DFT results

With r2SCAN+rVV10, we obtain for interstitial C in AgSn2Sb3 (Cc) (remark: with the framework broken) an E_bind (single C interstitial) of -3.82 eV.

With r2SCAN meta-GGA, we obtain for Rb8Ta6O19 (No. 148) a magnetization M of 0.00 μB per atom.

With r2SCAN meta-GGA, we obtain for the Sr2ErMoO6(111) surface (No. 14) a γ_surf of 1.13 J/m².

Calculations on Ag3NSeO3 (No. 161) with r2SCAN for the defects, against the other code's G0W0 band edges yield a p-type doping limit above the G0W0 VBM of 2.37 eV and an n-type Fermi-level limit below the G₀W₀ conduction band edge of 1.32 eV.